At the r2SCAN level, a La-on-C substitution in 4H-SiC (on the 2b site with 4 Si neighbours at a mean 1.88 Å) (remark: the spin is unsure) shows a N_unpaired (q = +4) of 1, a N_unpaired (q = 0) of 1, a N_unpaired (q = -1) of 0.0, an on-site magnetic moment of La in the +4 charge state, integrated over the PAW sphere of 0.17 μB and an on-site magnetic moment of La in the 0 charge state, integrated over the PAW sphere of 0.04 μB.

At the r2SCAN level, an In-on-Ta substitution in LiNbO3-type LiTaO3 shows a N_unpaired (q = +2) of 0.0, a N_unpaired (q = -1) of 1 and a N_unpaired (q = -2) of 0.0.

At the r2SCAN level, interstitial Cu in tetragonal BaTiO3 (space group P4mm) (remark: the perfect host is probably unstable at 0 K; the spin is unsure; a lower state may be missing) shows a N_unpaired (q = +3) of 0.0, a N_unpaired (q = +2) of 1, a N_unpaired (q = +1) of 0.0 and an on-site magnetic moment of Cu in the +2 charge state, integrated over the PAW sphere of 0.53 μB.

According to r2SCAN, an interstitial N atom in quartz (SiO2) (space group P3_221, #154) (remark: the spin is unsure; a lower state may be missing) has a N_unpaired (q = +3) of 0.0, a N_unpaired (q = +2) of 1, a N_unpaired (q = +1) of 0.0, a N_unpaired (q = 0) of 1, a N_unpaired (q = -1) of 0.0 and a N_unpaired (q = -3) of 0.0.

At the r2SCAN level, an interstitial Ti atom in zincblende AlAs (space group F-43m, #216) (remark: the spin is unsure; a lower state may be missing) shows a N_unpaired (q = +2) of 2, a N_unpaired (q = +1) of 3, an on-site magnetic moment of Ti in the +2 charge state, integrated over the PAW sphere of 1.44 μB and an on-site magnetic moment of Ti in the +1 charge state, integrated over the PAW sphere of 1.85 μB.

According to r2SCAN+rVV10, a Pb-on-W substitution in 2H-WS2 (remark: the spin is unsure) has a N_unpaired (q = -1) of 1, a N_unpaired (q = -2) of 0.0 and an on-site magnetic moment of Pb in the -1 charge state, integrated over the PAW sphere of 0.02 μB.

At the r2SCAN level, a Nb-on-Al substitution in wurtzite AlN (remark: the spin is unsure) shows a N_unpaired (q = +2) of 0.0, a N_unpaired (q = +1) of 1, a N_unpaired (q = 0) of 2, a N_unpaired (q = -1) of 3, an on-site magnetic moment of Nb in the +1 charge state, integrated over the PAW sphere of 0.71 μB and an on-site magnetic moment of Nb in the 0 charge state, integrated over the PAW sphere of 1.35 μB.

According to r2SCAN+rVV10, interstitial Cr in 2H-MoS2 (space group P63/mmc) (remark: a lower state may be missing) has a N_unpaired (q = +2) of 4, a N_unpaired (q = +1) of 5, an on-site magnetic moment of Cr in the +2 charge state, integrated over the PAW sphere of 3.25 μB and an on-site magnetic moment of Cr in the +1 charge state, integrated over the PAW sphere of 3.56 μB.

According to r2SCAN+rVV10, Ta on In's site in zinc-blende InAs (space group F-43m) (remark: the spin is unsure) has a N_unpaired (q = +2) of 0.0, a N_unpaired (q = +1) of 1 and an on-site magnetic moment of Ta in the +1 charge state, integrated over the PAW sphere of 0.62 μB.

According to r2SCAN, a W-on-Ce substitution in fluorite CeO2 (remark: the spin is unsure) has a N_unpaired (q = +2) of 0.0 and a N_unpaired (q = +1) of 1.

According to r2SCAN+rVV10, Si on Te's site in 2H-MoTe2 (space group P63/mmc) (remark: a lower state may be missing) has a N_unpaired (q = -1) of 1 and an on-site magnetic moment of Si in the -1 charge state, integrated over the PAW sphere of 0.19 μB.

At the r2SCAN+rVV10 level, a Ge-on-B substitution in h-BN shows a N_unpaired (q = +1) of 0.0, a N_unpaired (q = 0) of 1, a N_unpaired (q = -1) of 0.0 and an on-site magnetic moment of Ge in the 0 charge state, integrated over the PAW sphere of 0.34 μB.

At the r2SCAN level, an interstitial Mo atom in rutile TiO2 (remark: the spin is unsure; a lower state may be missing) shows a N_unpaired (q = +6) of 0.0.

According to r2SCAN, interstitial As in HfZrO4 (space group Cmmm) (remark: the spin is unsure; a lower state may be missing; the guest may have taken a host atom's site) has a N_unpaired (q = +3) of 0.0.

According to r2SCAN, an interstitial Ni atom in fluorite CaF2 (remark: a lower state may be missing; the guest may have taken a host atom's site) has a N_unpaired (q = -1) of 1 and an on-site magnetic moment of Ni in the -1 charge state, integrated over the PAW sphere of 0.65 μB.

According to r2SCAN, a Mn-on-Si substitution in beta-Si3N4 has a N_unpaired (q = +1) of 2, a N_unpaired (q = 0) of 3, a N_unpaired (q = -1) of 4, a N_unpaired (q = -2) of 5, an on-site magnetic moment of Mn in the +1 charge state, integrated over the PAW sphere of 1.85 μB and an on-site magnetic moment of Mn in the 0 charge state, integrated over the PAW sphere of 2.64 μB.

At the r2SCAN level, a Cr-on-Ga substitution in α-GaN shows a N_unpaired (q = +3) of 0.0, a N_unpaired (q = +2) of 1, a N_unpaired (q = +1) of 2, a N_unpaired (q = 0) of 3, an on-site magnetic moment of Cr in the +2 charge state, integrated over the PAW sphere of 1.06 μB and an on-site magnetic moment of Cr in the +1 charge state, integrated over the PAW sphere of 1.84 μB.

According to r2SCAN, In on a lattice site in diamond cubic Si (space group Fd-3m, #227) has a N_unpaired (q = 0) of 1, a N_unpaired (q = -1) of 0.0 and an on-site magnetic moment of In in the 0 charge state, integrated over the PAW sphere of 0.08 μB.

According to r2SCAN+rVV10, Ru on Hf's site in 1T-HfS2 (space group P-3m1) (remark: the spin is unsure) has a N_unpaired (q = +1) of 3, a N_unpaired (q = 0) of 2, a N_unpaired (q = -1) of 1, a N_unpaired (q = -2) of 0.0, an on-site magnetic moment of Ru in the +1 charge state, integrated over the PAW sphere of 1.81 μB and an on-site magnetic moment of Ru in the 0 charge state, integrated over the PAW sphere of 1.47 μB.

At the r2SCAN level, an interstitial Ni atom in GaAl7N8 (space group Cm, #8) (an ordered alloy) (remark: a lower state may be missing) shows a N_unpaired (q = +2) of 2, a N_unpaired (q = +1) of 1, a N_unpaired (q = 0) of 0.0, a N_unpaired (q = -1) of 1, a N_unpaired (q = -2) of 0.0 and an on-site magnetic moment of Ni in the +2 charge state, integrated over the PAW sphere of 1.36 μB.

According to r2SCAN, interstitial Ru in cubic Y2O3 (space group Ia-3) (remark: the spin is unsure; a lower state may be missing) has a N_unpaired (q = +5) of 3, a N_unpaired (q = +4) of 2, a N_unpaired (q = +3) of 1, a N_unpaired (q = +2) of 0.0, a N_unpaired (q = +1) of 1 and a N_unpaired (q = 0) of 2.

At the r2SCAN level, a La-on-Si substitution in zincblende GeSi (space group F-43m, #216) shows a N_unpaired (q = +1) of 0.0, a N_unpaired (q = 0) of 1, a N_unpaired (q = -1) of 0.0 and an on-site magnetic moment of La in the 0 charge state, integrated over the PAW sphere of 0.06 μB.

According to r2SCAN, interstitial Co in β-Ga2O3 (space group C2/m) (remark: a lower state may be missing) has a N_unpaired (q = +4) of 1, a N_unpaired (q = +3) of 4, a N_unpaired (q = +2) of 3, a N_unpaired (q = +1) of 2, a N_unpaired (q = 0) of 1 and an on-site magnetic moment of Co in the +4 charge state, integrated over the PAW sphere of 0.80 μB.

At the r2SCAN level, a W-on-La substitution in hexagonal La2O3 (space group P-3m1, #164) (remark: the spin is unsure) shows a N_unpaired (q = +3) of 0.0, a N_unpaired (q = +2) of 1, a N_unpaired (q = 0) of 1, a N_unpaired (q = -1) of 2, a N_unpaired (q = -3) of 0.0 and an on-site magnetic moment of W in the +2 charge state, integrated over the PAW sphere of 0.82 μB.

According to r2SCAN, interstitial Co in zinc-blende AlP (space group F-43m) (remark: a lower state may be missing) has a N_unpaired (q = +2) of 3, a N_unpaired (q = +1) of 2, a N_unpaired (q = 0) of 1, a N_unpaired (q = -1) of 0.0, an on-site magnetic moment of Co in the +2 charge state, integrated over the PAW sphere of 2.10 μB and an on-site magnetic moment of Co in the +1 charge state, integrated over the PAW sphere of 1.77 μB.

According to r2SCAN, B on O's site in HfSiO4 (space group I41/amd) (remark: the spin is unsure) has a N_unpaired (q = -2) of 1, a N_unpaired (q = -3) of 0.0, an on-site magnetic moment of B in the +2 charge state, integrated over the PAW sphere of 0.28 μB, an on-site magnetic moment of B in the 0 charge state, integrated over the PAW sphere of 0.33 μB, an on-site magnetic moment of B in the -1 charge state, integrated over the PAW sphere of 0.60 μB and an on-site magnetic moment of B in the -2 charge state, integrated over the PAW sphere of 0.29 μB.

At the r2SCAN+rVV10 level, Na on Al's site in In3AlAs4 (space group P-43m) (an ordered alloy) (remark: the spin is unsure) shows a N_unpaired (q = 0) of 2, a N_unpaired (q = -1) of 1, a N_unpaired (q = -2) of 0.0 and an on-site magnetic moment of Na in the 0 charge state, integrated over the PAW sphere of 0.02 μB.

At the r2SCAN level, an interstitial B atom in zincblende CdS (space group F-43m, #216) (remark: a lower state may be missing; the spin is unsure) shows a N_unpaired (q = +3) of 0.0, a N_unpaired (q = +1) of 0.0, a N_unpaired (q = 0) of 1 and an on-site magnetic moment of B in the 0 charge state, integrated over the PAW sphere of 0.16 μB.

According to r2SCAN, interstitial As in GeSi3 (space group P-4m2) (an ordered alloy) (remark: the spin is unsure; a lower state may be missing) has a N_unpaired (q = +1) of 0.0, a N_unpaired (q = 0) of 1, a N_unpaired (q = -1) of 0.0 and an on-site magnetic moment of As in the 0 charge state, integrated over the PAW sphere of 0.23 μB.

At the r2SCAN level, an interstitial Na atom in B-Nb2O5 (space group C2/c, #15) (remark: a lower state may be missing) shows a N_unpaired (q = +1) of 0.0 and a N_unpaired (q = 0) of 1.

At the r2SCAN level, B on O's site in rhombohedral YOF (space group R-3m) (remark: a lower state may be missing; the spin is unsure) shows a N_unpaired (q = +5) of 0.0.

At the r2SCAN level, an interstitial Ar atom in o-HfO2 (space group Pca2_1, #29) (remark: the spin is unsure; a lower state may be missing) shows a N_unpaired (q = +4) of 0.0, a N_unpaired (q = 0) of 0.0, a N_unpaired (q = -1) of 1, a N_unpaired (q = -2) of 0.0 and an on-site magnetic moment of Ar in the -1 charge state, integrated over the PAW sphere of 0.01 μB.